DFT results

Task: estimate the ωB97X-D3(BJ) result for the product complex of the gas-phase protolysis ZrF3I + HI → ZrF2I2 + HF (singlet).
Answer: Zr-F internuclear distance for the bond broken in going from reactants to products 2.46 angstrom, Mayer bond order of the Zr–F bond broken in the reaction 0.21, H-I internuclear distance for the bond broken in going from reactants to products 2.56 angstrom, Mayer bond order of the H–I bond broken in the reaction 0.08, Zr–I distance (bond formed in the reaction) 2.73 angstrom and Mayer bond order of the Zr–I bond formed in the reaction 0.94